Calculated properties

r²SCAN+rVV10 gives the band of the S-C stretch of CH2 bonded to C and S (one mode per cell) at the reacting site after the step EtSH → SEt* + H* (EtSH dissociates at a bond to H) on bare Ru(0001) surface (1.0 nm² cell) (remark: such values missed their lab check in r2SCAN+rVV10; the product may have lower forms) a harmonic wavenumber of 632 cm-1 and a harmonic wavenumber with D in place of H of 601 cm-1. HSE predicts that the Mn_Ga defect in monoclinic Ga₂O₃ (charge -1, spin 5/2, on the Ga site with 6 O at a mean 2.00 Å, about Cs symmetry, nucleus: Ga with 6 O at 1.89 to 2.10 Å, 3.05 Å from the atom with the most spin, mean of 2 alike) (remark: the isotropic part lacks core polarization) has an isotropic ⁶⁹Ga hyperfine coupling a of 6.37 MHz and an axial ⁶⁹Ga hyperfine coupling b (A∥ = a + 2b) of 0.60 MHz. BEEF-vdW on rev-vdW-DF2 geometries predicts that an ordered monolayer of the carboxylic acid C7HF5O2 (R-COOH → RCOO* + H*, R = pentafluorophenyl, H* on a surface anion) on alpha-phase Al₂O₃ with a clean exposed (0001) plane (2.56 molecules per nm², 1 per cell) (remark: not checked against measurements) has a reaction energy per molecule (from the uncoated surface and the gas, negative if favourable) of -2.40 eV. LDA on r²SCAN+rVV10 geometries gives a freestanding (101)-oriented Hf₀.₅Zr₀.₅O₂ thin film 8 cation layers thick, cut from the ferroelectric orthorhombic Pca2_1 phase (polar axis c, Hf and Zr in alternate planes, with 2 H2O taken up on each face per 37 Å² cell) (remark: not checked against measurements; it may have no barrier to the lower form; sensitive to the arrangement of H; only metastable) a vacuum level at the polarization's positive face minus that at its negative face of -1.85 eV. HSE06 on r²SCAN geometries gives a Zn atom (bonded to 4 O and 1 H; to 5 O without the defect; 1.77 Å from the defect) at an O vacancy holding one H (charge -1; as H on metal; the missing O was bonded to 2 In and 1 Zn; nearest metals In at 1.8 Å, In at 1.9 Å, Zn at 2.2 Å, Ga at 2.8 Å and Ga at 3.0 Å) in InGaZnO₄ (amorphous) (remark: such values missed their lab check; a learned potential made the glass; the structure isn't a minimum in HSE06; it may ionize in a larger cell; metals trap two of the electrons, and in HSE06 such forms are almost never as stable as charge +1) a quadrupole coupling C_Q of ⁶⁷Zn of 23.4 MHz. LDA gives ZrSSe (Se-Zr-S from the top) on ZrS₂ in the AbC CbA stacking (sites lettered from the bottom, anions in capitals, strained to a common lattice) (remark: not checked against measurements) an energy relative to AbC AcB stacking of 44.03 meV per unit cell, an interlayer spacing between the facing atomic planes of 3.296 Å and an electrostatic potential step (vacuum above minus below) of -49.1 mV. DD-r²SCAN predicts that Al on Si's site next to S on Si's site in diamond cubic Si (Fd-3m) (net spin 0 μB at charge +1 and 1 μB at charge 0) (remark: such values missed their lab check) has an emission width at 0 K (electron capture at charge +1) of 0.03 eV and an emission width at 0 K (hole capture at charge 0) of 0.16 eV. ωB97M-V/SMD//B3LYP-D4 predicts that the aqueous cleavage of the Sn-O bond of Sn(CH3)(OH)2-OSn(OH)2CH3 (a cluster model of a tin-oxo resist) by two HF (3 further explicit waters, etchant at 1 mol/L, its parts already together, a path on which the metal first binds the new group) (remark: this method missed its lab check; the metal has fewer neighbors than in many solids, so may react far more easily than its film; the metal may hold too few waters; ωB97M-V's barriers on metals are below measured ones; forms with a further bridge, which can be much lower, were left out) has a gas-phase electronic part of the Gibbs energy barrier at 25 °C of -32.4 kJ/mol, a continuum solvation part of the Gibbs energy barrier at 25 °C of 62.4 kJ/mol, a zero-point part of the Gibbs energy barrier at 25 °C of 3.6 kJ/mol, a thermal enthalpy part of the Gibbs energy barrier at 25 °C of -2.8 kJ/mol and an entropic (-TΔS) part of the Gibbs energy barrier at 25 °C of 5.2 kJ/mol. LAK on r²SCAN geometries gives a Zn atom (bonded to 5 O; to 4 O without the defect; 3.31 Å from the defect) at interstitial H (charge -1; as a hydroxyl; nearest metals Zn at 2.5 Å, Zn at 2.6 Å, Zn at 2.6 Å, Zn at 2.7 Å and In at 2.7 Å) in a-InZnO (In:Zn = 1:5) (remark: such values missed their lab check; a learned potential made the glass; it may ionize in a larger cell; metals trap two of the electrons, and in HSE06 such forms are almost never as stable as charge +1; includes a lasting rearrangement of the glass) a quadrupole coupling C_Q of ⁶⁷Zn of -18.5 MHz. G0W0@ωB97X-D3(BJ)//ωB97X-D3(BJ) predicts that gaseous GeMe3(iPr) (name: isopropyltrimethylgermane) (remark: not checked against measurements) has a binding energy of occupied level 12 (counted from the highest, with levels of like energy grouped) of 22.0 eV, a binding energy of occupied level 13 (counted from the highest, with levels of like energy grouped) of 22.7 eV and a binding energy of occupied level 14 (counted from the highest, with levels of like energy grouped) of 24.6 eV. rev-vdW-DF2 predicts that Ru(acac)2 adsorbed on Al-terminated RuAl(100) precovered with 7.4 Al per nm² (1.61 nm² cell, acac: acetylacetonate) has a shortest bond from adsorbate Ru to surface Al of 2.48 Å, a shortest bond from adsorbate C to surface Al of 2.00 Å, a shortest bond from adsorbate O to surface Al of 1.81 Å, a longest C-C bond length within the adsorbate of 1.52 Å, a longest C-O bond length within the adsorbate of 1.55 Å and a longest Ru-C bond length within the adsorbate of 2.25 Å. harmonic transition-state theory on r²SCAN+rVV10//rev-vdW-DF2 predicts that (CH₃)₂NNH₂* → N(CH₃)₂* + NH₂* on CH₂CHCH₂/Mo(110) (CH₂CHCH₂ precoverage = 2.7 nm⁻²) (1.12 nm² cell) (remark: the same calculation in rev-vdW-DF2 missed its lab check on clean surfaces' barriers; the layer rearranges into a higher form than its reference, and a lower one may exist; may be too fast, as any rise to the separated fragments isn't counted) has a log10 of the forward rate constant in s⁻¹ (200 °C) of 8.3, a log10 of the forward rate constant in s⁻¹ (300 °C) of 9.0 and a log10 of the forward rate constant in s⁻¹ (400 °C) of 9.6. r²SCAN ΔSCF on HSE06 geometries predicts that a Ga atom (bonded to 4 O at 1.80 to 1.89 Å; 3.4 Å from the defect's centre; 3.4 Å into the amorphous InGaZnO4 from the interface) at an O vacancy with added F (charge +1; 4.0 Å into the amorphous InGaZnO4 from the interface) in a stack of amorphous SiO2 on amorphous InGaZnO4 (model 2) (remark: atoms' shifts narrowly missed their lab check; one small model of the interface; includes a wider rearrangement of the stack; atoms move off their sites) has a core-level Ga 2p binding-energy shift (relative to the same atom without the defect) of 0.30 eV. r²SCAN gives an O vacancy holding one H in amorphous In-Al-Zn oxide (In:Al:Zn = 3:1:2) (charge -1, with H bonded to In at 1.86 Å, In at 2.16 Å, and 2.42 Å from the nearest O) (remark: a learned potential made the glass; this method's wavenumbers just missed their lab check) a highest harmonic wavenumber of H of 1368 cm-1 and a Bader charge of H of -0.54 e. harmonic transition-state theory on RPBE//rev-vdW-DF2 gives the reaction CH3CCH2* → CH3CCH* + H* on Al-terminated Ni2Al3(10-11) a log10 of the forward rate constant in s⁻¹ (200 °C) of 8.1, a log10 of the forward rate constant in s⁻¹ (300 °C) of 9.0, a log10 of the forward rate constant in s⁻¹ (400 °C) of 9.6 and a log10 of the backward rate constant in s⁻¹ (300 °C, per site at unit coverages) of 4.8. r²SCAN predicts that antipolar orthorhombic (Pbca) ZrO2 with Sc on 6.25% of the cation sites and V on 6.25% of the cation sites (stress-free, one quasi-random Zr28Sc2V2O64 cell) (remark: not checked against measurements) has a shortest edge of the pseudocubic cell of 5.014 Å, a middle edge of the pseudocubic cell of 5.077 Å and a longest edge of the pseudocubic cell of 5.240 Å. r²SCAN + T-matrix predicts that the Znᵢ defect in cubic diamond (C) (charge -1, 1 unpaired electron) (remark: not checked against measurements; leaves out scattering by the defect's spin or reorientation) has a lowest resonant phonon-scattering frequency (sharp or broad, from the scattering phase shifts) of 6.9 THz. ωB97M-V/SMD//B3LYP-D4 with no outer waters predicts that the aqueous species V(NO₃)(H₂O)₅²⁺ (capped trigonal prismatic, triplet, ligand bound by 2 O; ligand, in any protonation state: nitrate) has a lowest Wiberg bond order from V to the ligand's O of 0.35, a highest Wiberg bond order from V to the ligand's O of 0.36, a lowest Wiberg bond order from V to water of 0.33 and a highest Wiberg bond order from V to water of 0.36. r²SCAN on HSE06 geometries predicts that the (V_O + F_O) complex in hexagonal La₂O₃ (charge -2, spin 3/2, on the O site with 6 La at a mean 2.73 Å and the O site with 4 La at a mean 2.39 Å, about Cs symmetry, nucleus: F with 6 La at 2.64 to 2.96 Å and 1 O at 2.97 Å, part of the defect, 2.91 Å from the atom with the most spin) (remark: the ground state is unsure; in a test radical the isotropic part was over 25% off the all-electron value) has an isotropic ¹⁹F hyperfine coupling a of 25.8 MHz and an axial ¹⁹F hyperfine coupling b (A∥ = a + 2b) of 3.86 MHz. optB86b-vdW on r²SCAN geometries predicts that Y diffusing by the vacancy mechanism in Ni₃Si (Pm3̄m) (on Ni's site, paired with a vacancy of Ni, rich limits set by the pure elements or spontaneous vacancies, ignoring other compounds) (remark: the same calculation in r2SCAN missed its lab check; diffusion in real samples may be far faster) has an activation energy of diffusion with equilibrium vacancies (Ni-rich) of 2.08 eV and an activation energy of diffusion with equilibrium vacancies (Si-rich) of 1.48 eV. TASK predicts that oxygen interstitial near the heterointerface of an amorphous ZrO₂ film on amorphous SiO₂ (0.4 Å into the amorphous ZrO2 from interface 1, bonded to 1 O + 1 Zr at charge +2, bonded to 1 Si + 1 Zr at charge -2) (remark: one site in one model; one charge is only metastable; the glass itself may hold the carrier; includes a wider rearrangement of the stack; not converged with the cell's size; the same calculation in HSE06 missed its lab check) has a transition level above valence band of amorphous ZrO2 (+2/+1) of -0.35 eV. r²SCAN+rVV10 predicts that the added Ni atom (originally bonded to 3 Ni) carrying 2 Cl and 2 N2H4 on Ni(111) with an adatom (1.30 nm² cell) (remark: a state may be metastable) has a Bader charge of the Ni atom of 0.75 e, a total Bader charge of the ligands of -1.04 e, an outward displacement of the Ni atom of 0.46 Å, a length of the Ni atom's shortest bond to the surface of 2.45 Å and a number of the Ni atom's remaining bonds to the surface of 1. transition-state theory on rev-vdW-DF2 on r²SCAN+rVV10 geometries predicts that one HF molecule in amorphous phase of As₂Se₃ (remark: not checked against measurements; a learned potential made the glass; uncertain by an order of magnitude or more; a real film may be far more permeable; in some cells a lower path may be missing, or the gas only turns or shifts at the saddle) has a log10 of the permeability in mol/(m s Pa) (dilute gas, 200 °C, median over 5 cells) of -17.5 and a log10 of the permeability in mol/(m s Pa) (dilute gas, 400 °C, median over 5 cells) of -16.7. r²SCAN+rVV10 predicts that the band of the Si-O stretch of OH bonded to Hf and Si (one mode per cell) at the reacting site after the step O-HfBr3* + H2S → O-HfBr2(SH)* + HBr (earlier: HfBr4 binds at O-H and loses Br as HBr) on α-cristobalite SiO2(101) with 4.9 single silanols per nm² (1.6 nm² cell) (remark: such values missed their lab check in r2SCAN+rVV10; the product may have lower forms) has a harmonic wavenumber of 820 cm-1 and a harmonic wavenumber with D in place of H of 797 cm-1. HSE06 ΔSCF on r²SCAN geometries predicts that the (Si_Hf + Si_Hf) complex in hafnon (HfSiO₄) (charge 0, atom: Si with 5 O at 1.69 to 1.88 Å, part of the defect) (remark: such values missed their lab check; the frozen core may make Si's shifts 10 to 20% too large) has a core-level Si 2p binding-energy shift (relative to the perfect crystal) of 1.90 eV. one-shot HSE06 on r²SCAN+rVV10 orbitals and geometries predicts that a freestanding (101)-oriented HfO₂ thin film 8 cation layers thick, cut from the ferroelectric orthorhombic Pca2_1 phase (polar axis c, with 1 × (O replaced by 2 Cl) on each face per 36 Å² cell) (remark: not checked against measurements; it may have no barrier to the lower form; only metastable; the k-mesh can miss a band edge) has an ionisation energy (polarization's positive face) of 7.00 eV, an ionisation energy (polarization's negative face) of 9.06 eV, an electron affinity (polarization's positive face) of 3.03 eV, an electron affinity (polarization's negative face) of 5.09 eV and a calculated band gap (counting any surface states) of 4.0 eV. ωB97M-V//ωB97X-D3(BJ) gives the gas-phase dissociative ionization e⁻ + NbF4(OiPr) → NbF4⁺ + OiPr + 2 e⁻ (remark: not checked against measurements) a thermochemical threshold energy at 0 K of 12.21 eV. LC-ωPBE-D3(BJ)/SMD//B3LYP-D4 predicts that the aqueous cleavage of the Si-Si bond of SiHF-Si on an edge of a ten-atom cage cut from silicon and capped with H, as on a (100) face (a cluster model of silicon) by acid hydrolysis with H3O⁺ (3 further explicit waters, etchant at 1 mol/L, an alternative to the lowest path found, direct path with no adduct) (remark: this method missed its lab check; probably too high, as the hydronium must stay beside the bond) has a Gibbs energy barrier at 25 °C (largest rise from the reactants or any minimum reached first) of 165.6 kJ/mol. r²SCAN+rVV10 predicts that antipolar orthorhombic Hf₀.₅Zr₀.₅O₂ (space group Pbca) with an anion-site N fraction of 3.12% and a compensating O-site vacancy fraction of 1.56% (clamped to the polar phase's (111) plane at -2% biaxial strain, in its own lowest orientation, one quasi-random Hf16Zr16O61N2 cell) (remark: not checked against measurements) has a shortest edge of the pseudocubic cell of 5.000 Å, a middle edge of the pseudocubic cell of 5.048 Å and a longest edge of the pseudocubic cell of 5.200 Å. HSE gives the (Mn_Ga + B_Ga) complex in wurtzite GaN (charge 0, spin 2, about C1 symmetry, nucleus: N with 3 Ga at 1.92 to 1.94 Å and 1 Mn at 2.00 Å, 2.0 Å from the atom with the most spin) a principal ¹⁴N hyperfine value (smallest in size) of 1.14 MHz, a principal ¹⁴N hyperfine value (middle in size) of 2.60 MHz, a principal ¹⁴N hyperfine value (largest in size) of 3.51 MHz and a core-polarization part of the isotropic ¹⁴N hyperfine coupling of -0.20 MHz. HSE gives La on Si's site with added H near the interface of nitrided SiO2 on the polar faces of 4H-SiC (2.9 Å into the 4H-SiC from interface 1, the Si face, (0001), of 4H-SiC against nitrided SiO2) (remark: one site in one model; a broken-symmetry spin state) a net spin moment (charge state +2) of 0.00 μB and a largest Hirshfeld spin of one atom, on C (charge state +2) of 0.47 μB. r²SCAN+rVV10 gives OH adsorbed on a bare GaP(110) slab (coverage 0.80 per nm², intact) a net Bader charge on the adsorbate of -0.64 e, a vacuum level shift on adsorption of 0.28 eV and a magnitude of the adsorbate's Hirshfeld spin moment of 0.00 μB.